formula	case	functional	remark	Bader atomic charge of Zn [e]	Δz of the Zn atom (positive outward) [Å]	shortest bond length between the Zn atom and the surface [Å]	CN of Zn to the surface (remaining bonds, excluding ligands)
fluorine-passivated wurtzite ZnO(10-10) with 11.9 fluorine atoms per nm²	top Zn atom (originally bonded to 4 F and 1 O) carrying 1 H (the surface has 1 F fewer), 1.34 nm² surface cell	r2SCAN+rVV10	a state may be metastable; the surface is metastable, as it has a lower form	1.32	0.09	1.93	3